Calculated properties

lanthanum yttriate (LaYO3) (space group No. 156), point defect Cd(Y), site fraction 1/6 by HSE06 -> theoretical largest gap near E_F 4.937 eV, theoretical gap between the highest occupied and lowest unoccupied levels 0.085 eV, total magnetic moment per cell 1 μ_B, maximum local spin moment 0.103 μ_B